crystal, space group, system, method, remark, result
clean Ru(0001) surface, -, "tricarbonyl(trimethylenemethane)ruthenium adsorbed on a full inhibitor layer of methanesulfonic acid (bound by MeSO3H → CH3SO3* + ½ H2; 5.7 per nm²), less one molecule per cell,, in-plane cell area 1.57 nm²", optB88-vdW//r2SCAN+rVV10, not checked against measurements, E_ads of the molecule (negative = bound) -0.79 eV
Rh, Fm-3m, "Cd solute atom at an Rh lattice site, coherent TB on (111),", r²SCAN, -, "net atomic charge of Cd from Bader analysis, site nearest the fault plane 0.45 e; d_min(Cd–X) at the site nearest the fault plane, X = any neighboring atom 2.734 Å; net atomic charge of Cd from Bader analysis, far from the fault 0.46 e; d_NN(Cd) far from the fault 2.731 Å; relaxation volume at a bulk-like site far from the fault plane 4.8 Å^3"
low-density non-crystalline InGaZnO4 (mass density 4.75 g/cm³), -, "O atom (bonded to 2 Ga and 1 Zn; 3.78 Å from the defect) at an O vacancy (charge 0; the missing O was bonded to 1 In, 1 Ga and 1 Zn; nearest metals Ga at 1.5 Å, In at 1.9 Å, Zn at 2.2 Å, Ga at 3.3 Å and Ga at 3.4 Å)", r²SCAN, not checked against measurements; a learned potential made the glass; with the core hole its sign may differ, initial-state O 1s core-level shift (CLS) from the mean O binding energy in the defect-free film 0.12 eV; initial-state O 1s core-level binding energy shift relative to the same atom in the defect-free structure -0.03 eV
a free-standing (010) film of 6 cation layers cut from monoclinic (P21/c) HfO2, -, with 1 HCl taken up on each face per 26 Å² cell, PBEsol on r2SCAN+rVV10 geometries, not checked against measurements, "surface formation energy (mean of both faces, relative to the crystal and free HCl at 0 K) 0.74 J/m²; ΔE vs. bulk m-phase (P21/c) and free HCl at 0 K 202.3 meV per cation; adsorption energy per HCl relative to the bare film (negative if favorable) -1.217 eV"
(CH3)3CN on Si-terminated tetragonal MoSi2(112), -, -, rev-vdW-DF2, -, shortest adsorbate-to-substrate N–Si bond distance 1.80 Å; shortest adsorbate-to-substrate N–Mo bond distance 2.31 Å; largest C-C bond length inside the adsorbate 1.54 Å; r(C–N) within the adsorbate 1.52 Å
oxygen vacancy in amorphous indium–gallium–zinc oxide (In:Ga:Zn atomic ratio 1:2:1), -, "averaged over O sites coordinated by 2 In, 1 Ga and 1 Zn", r²SCAN, a learned potential made the glass; not checked against measurements, "ΔE relative to the O-site average, q = +2 -0.21 eV"
dissociation of gaseous GeCl2(OH)⁺ into GeCl(OH) and Cl⁺, -, -, ωB97M-V//ωB97X-D3(BJ), not checked against measurements, D(0 K) 6.51 eV
aqueous-phase reaction between CH3C(O)OOH and Si(GeH3)3(SiH2OH) forming CH3COOH and Si(GeH3)3(OSiH2OH), -, "purely implicit solvation in pure water, undissociated molecules at 1 M", ωB97M-V/C-PCM//B3LYP-D4, checked against only a few measurements, Gibbs free energy change for the reaction at 25 °C -505.3 kJ/mol
a-SiO2 with a surface OH coverage of 4.1 per nm², -, "reaction O-H* + MoO2Cl2 → O-MoO2Cl* + HCl at a full inhibitor layer of (diethylamino)trimethylsilane (bound by SiMe3(NEt2) + H* → SiC3H9* + C4H11N; 2.8 per nm²), less one molecule per cell,, cell footprint 1.45 nm², gas pressure set to 10 Pa", transition-state theory on ωB97M-V//r2SCAN+rVV10, not checked against measurements; one patch of a glass that a learned potential made; the slab has a lower form; with estimated vibrations, "log10(net TOF / s⁻¹) at 250 °C, without competing reactions -3.0; log10(net TOF / s⁻¹) at 400 °C, without competing reactions -2.4; log10(net TOF / s⁻¹) at 550 °C, without competing reactions -2.0"
the gas-phase dissociative electron attachment e⁻ + Sb(CF3)Cl2 → SbCl2 + CF3⁻, -, -, PBE0-D3(BJ)//ωB97X-D3(BJ), not checked against measurements, thermochemical threshold at 0 K 0.64 eV
"TaSi2 thermal ALD (substrate: Si-terminated TaSi2(10-12), first pulse: Ta(N(CH3)2)5, second pulse: SiH3N(CH3)2)", -, "doses: 10 Pa for 2 s then 100 Pa for 10 s, with 5 s purges", a mean-field microkinetic model on optB88-vdW//rev-vdW-DF2 (worse than guessing on published processes), "this model missed its lab check; the model has no sink for the precursor's carbon, so any that stays limits growth; saturation is unsure, as dense layers rebuild the surface; no growth of TaSi2, with solid Si3N4 favoured; that may be false, as this functional puts deposition too far uphill", net Si GPC at 100 °C 0.00 atoms/nm²; net Ta GPC at 100 °C 0.00 atoms/nm²; net Si GPC at 200 °C 0.00 atoms/nm²; net Ta GPC at 200 °C 0.00 atoms/nm²
Ni 5-atom cluster on the bare (001) face of tetragonal W2N (β-Mo2N-type), -, before reaction with the surface, PBEsol, "the same calculation in r2SCAN+rVV10 missed its lab check; rests on an intact structure that is metastable against reacting with the surface; the surface is metastable, as it has a lower form", energy of the heaped or upright form less the flat-lying form 1.37 eV
"P42/nmc-phase ZrO2 with 6.25% Al and 3.12% Ge cation substitution, compensated by vacancies on 1.56% of the O sites", -, "stress-free, Zr29Al2GeO63 SQS supercell, one configuration", r2SCAN+rVV10, this method missed its lab check; the polar phase is strongly distorted, E − E_Pca2_1 -23.7 meV per formula unit
a-InGaZnO (In:Ga:Zn = 1:3:2), -, "O atom (bonded to 1 In, 1 Ga and 1 Zn; 2.62 Å from the defect) at an O vacancy holding two H (charge 0; as two H on metals; the missing O was bonded to 2 Ga and 1 Zn; nearest metals Ga at 1.9 Å, Ga at 2.0 Å, Zn at 2.2 Å, Ga at 3.1 Å and Ga at 3.2 Å)", r²SCAN, not checked against measurements; a learned potential made the glass; with the core hole its sign may differ, initial-state O 1s core-level shift (CLS) from the mean O binding energy in the defect-free film -0.22 eV; initial-state O 1s core-level binding energy shift relative to the same atom in the defect-free structure -0.16 eV
reaction Ir(EtCp)(cod)(g) + AlI3(g) + 9/2 H2(g) → IrAl(s) + 15/2 C2H4(g) + 3/2 I2(g), -, "cod: 1,5-cyclooctadiene", r2SCAN+rVV10//rev-vdW-DF2, "this method missed its lab check, putting depositions too far uphill", electronic reaction energy ΔE_r 3.29 eV; reaction Gibbs energy at 200 °C with all gaseous species at partial pressures of 1 bar 0.76 eV; reaction Gibbs energy at 300 °C with all gaseous species at partial pressures of 1 bar 0.17 eV; reaction Gibbs energy at 400 °C with all gaseous species at partial pressures of 1 bar -0.40 eV
a-InGaZnO (In:Ga:Zn = 1:1:2), -, "O atom (bonded to 1 In, 1 Ga and 1 Zn; to 1 In, 1 Ga and 2 Zn without the defect; 2.06 Å from the defect) at interstitial H (charge +1; as a hydroxyl; nearest metals In at 2.5 Å, Zn at 2.5 Å, Zn at 2.5 Å, Ga at 2.9 Å and In at 3.2 Å)", r²SCAN, "such values missed their lab check; a learned potential made the glass; the sign means little, as η is near 1", ¹⁷O quadrupole coupling constant (C_Q) 4.28 MHz; η (EFG) 0.90
"SiMe3(NHSiMe3) adsorbed on hydroxylated monoclinic ZrO2(-111), with 4.5 bridging OH per nm²", -, "coverage 0.75 per nm², intact", r2SCAN+rVV10, a bond of the surface opens, surface preparation energy (distortion to the adsorption geometry) 0.42 eV; energy cost of distorting the adsorbate from its free geometry to its adsorbed geometry 0.65 eV; interaction energy between the distorted adsorbate and distorted surface -2.20 eV; nonlocal vdW term of the adsorption energy -0.72 eV
"H-transfer step from adsorbed CH3NCHO to the Cu(111) surface, CH3NCHO* → CH3NCO* + H*", -, -, harmonic transition-state theory on rev-vdW-DF2, this method missed its lab check on barriers, decadic logarithm of the forward rate coefficient in s⁻¹ at 200 °C 0.8; decadic logarithm of the forward rate coefficient in s⁻¹ at 300 °C 3.0; decadic logarithm of the forward rate coefficient in s⁻¹ at 400 °C 4.6; base-10 logarithm of the per-site reverse rate constant in s⁻¹ at 300 °C and unit coverages 9.1
oxygen interstitial (O_i) in amorphous Ga2O3, -, "site that forms a peroxide in charge state 0, with O–Ga bond lengths of 1.89 and 2.02 Å for one O and 1.88 and 2.05 Å for the other, E_F at the CBM, referenced to ½O2", DD-PBE0, "a learned potential made the glass; not checked against measurements, and a related check on crystals missed; one site in one model", formation energy in charge state 0 1.51 eV; formation energy in charge state -2 -3.04 eV
wurtzite AlN, P63mc, "O on N's site next to Zn on Al's site, in its lowest form at each charge", HSE06, not checked against measurements, "Fermi level above E_V at which the stable charge state changes between +1 and 0, for a hydrostatic volume change of -1.5% 0.215 eV; Fermi level above E_V at which the stable charge state changes between +1 and 0, for a hydrostatic volume change of +1.5% 0.219 eV; (+1/0) charge transition level above the VBM at -2% biaxial strain in the (001) plane 0.260 eV; (+1/0) charge transition level above the VBM at +2% biaxial strain in the (001) plane 0.148 eV; CTL (+1/0) from the valence band edge at -1% strain, [100] uniaxial loading, most favourable orientation 0.226 eV; CTL (+1/0) from the valence band edge at +1% strain, [100] uniaxial loading, most favourable orientation 0.203 eV"
gas-phase dissociative ionization e⁻ + Ir(chd) → Ir + chd⁺ + 2 e⁻, -, "chd: 1,3-cyclohexadiene", r2SCAN-D4//ωB97X-D3(BJ), "not checked against measurements; includes a large, rough spin-orbit shift", thermochemical threshold at 0 K 10.37 eV
alpha-Al2O3, R-3c, "Sn_Al, N_defect = 1e20 cm^-3, charge state +1, free-carrier scattering omitted", PBEsol (partly with r2SCAN force constants) + T-matrix and Boltzmann transport, the same calculation in r2SCAN missed its lab check on dopants that give free carriers; the defect's scattering is probably a little low, "average phonon-defect relaxation rate 1/τ at 2 THz, force-constant change only 0.12 ns⁻¹; average phonon-defect relaxation rate 1/τ at 3 THz, force-constant change only 0.66 ns⁻¹; average phonon-defect relaxation rate 1/τ at 4 THz, force-constant change only 2.4 ns⁻¹; average phonon-defect relaxation rate 1/τ at 6 THz, force-constant change only 19 ns⁻¹; average phonon-defect relaxation rate 1/τ at 8 THz, force-constant change only 57 ns⁻¹; average phonon-defect relaxation rate 1/τ at 12 THz, force-constant change only 93 ns⁻¹"
pristine NiAl (110) facet, -, "Cl atom (bonded to Al and 2 Ni of the surface) of reacted GaCl3 (split into Cl2Ga (on Al and Ni) and Cl (on Al and Ni)), at a coverage of 1.08/nm²", RPBE ΔSCF on r2SCAN+rVV10 geometries, "its lab check passed, but had no case like this; other products may be lower", Fermi-referenced Cl 2p3/2 XPS binding energy calibrated to a single measured peak 198.93 eV
clean Cu(111) compared with amorphous HfO2 with an OH density of 6.7 nm⁻², -, "initial uptake of (cyclopentadienyl)tris(dimethylamido)hafnium after the inhibitor pyrrole (100 Pa; a full layer wherever it stays), under 10 Pa of precursor", transition-state theory on r2SCAN+rVV10 (no better than guessing on published processes), "this method missed its lab check on sticking probabilities; first steps on ideal surfaces, not a film's selectivity; one patch of a glass that a learned potential made; this approach missed its lab check on selectivity; uptake on Cu(111) is rough; uptake on HfO2 is rough", log10(R_Cu(111)/R_HfO2) for uptake at 150 °C -7.0
"w-AlN(0001) parallel-plate capacitor (CoAl(110) plates, shorted, V = 0)", -, "8 cation layers thick, CsCl-type CoAl strained to match the film, abrupt interfaces, single domain", RPBE on r2SCAN+rVV10 geometries, not checked against measurements, out-of-plane electric field in the film (negative when opposite to the polarization) 2.9 MV/cm
monolayer of GeS isostructural with SnS, -, "in a form with no polar shift, on the polar form's lattice", HSE06 on r2SCAN+rVV10 geometries, not checked against measurements, total-energy difference E − E(polar) 824.44 meV per 4-atom cell
gas-phase ion-pair formation e⁻ + ZnEt2(OMe2) → ZnEt(OMe2)⁺ + C2H5⁻ + e⁻, -, -, B2GP-PLYP-D3(BJ)//ωB97X-D3(BJ), not checked against measurements, thermochemical threshold at 0 K 8.24 eV
bare Ir(111), -, "ordered monolayer of the thiol C4H10S (R-SH → RS* + ½ H2, R = butyl), 5.24 molecules per nm², 1 per cell", BEEF-vdW on rev-vdW-DF2 geometries, not checked against measurements; a thicker slab probably binds a little more strongly, energy change per molecule on reaction of the gas with the uncoated surface (negative if energy is released) -1.48 eV
Si1 Ta2, I4/mcm, 0.2 atomic percent excess silicon, r2SCAN + transition-state theory with r2SCAN vibrations, this method missed its lab check on diffusion in compounds; a lower path may exist, "activation energy for net-transport (non-tracer) diffusion of whole formula units along the c axis at 300 °C 4.48 eV; common logarithm of the c-axis net-transport diffusivity (not the tracer value) of whole formula units in cm²/s at 100 °C -65.0; common logarithm of the c-axis net-transport diffusivity (not the tracer value) of whole formula units in cm²/s at 300 °C -43.8; common logarithm of the c-axis net-transport diffusivity (not the tracer value) of whole formula units in cm²/s at 400 °C -38.0; D_0,c(formula unit), net transport, not tracer 4e-05 cm²/s; activation volume of the effective mass-transport diffusion coefficient of complete formula units, non-tracer, ∥ c 0.93 atomic volumes"
a Si dangling bond (backed by three N) near the interface of Si3N4 on the polar faces of Al0.25Ga0.75N, -, "5.1 Å into the amorphous Si3N4 from interface 2, the N face, (000-1), of Al0.25Ga0.75N against Si3N4, total charge 0, reaction: Si-H + HF → Si-F + H2", HSE06, one path at one site in one model; not checked against measurements, activation barrier in the forward direction 1.74 eV; energy of the transition state relative to the final state 0.76 eV; reaction energy ΔE_r (E_FS − E_IS) 0.98 eV
amorphous In-Zn oxide (In:Zn = 2:1), -, "O atom (neighbours In at 2.19 Å (which has 6 O), Zn at 2.21 Å (4 O), In at 2.24 Å (5 O), In at 2.27 Å (6 O), In at 2.41 Å (4 O); 2.98 Å from the defect) at an O vacancy (charge +1; the missing O was bonded to 3 In and 1 Zn; nearest metals In at 1.8 Å, In at 2.2 Å, Zn at 2.2 Å, In at 2.8 Å and In at 3.6 Å)", LAK on r2SCAN geometries, a learned potential made the glass; it may ionize in a larger cell; this form is never the stable one in HSE06, s-orbital spin population in the atom's PAW sphere 0.008 electrons; p-orbital spin population in the atom's PAW sphere 0.059 electrons
the reaction HCOOH* + I* → HCOO* + HI* on Mo(111), -, -, harmonic transition-state theory on r2SCAN+rVV10//rev-vdW-DF2, the same calculation in rev-vdW-DF2 missed its lab check on barriers, "log10(k_f/s⁻¹) at 200 °C, per site at unit coverages -2.5; log10(k_f/s⁻¹) at 300 °C, per site at unit coverages 0.2; log10(k_f/s⁻¹) at 400 °C, per site at unit coverages 2.0; base-10 logarithm of the per-site reverse rate constant in s⁻¹ at 300 °C and unit coverages 12.0"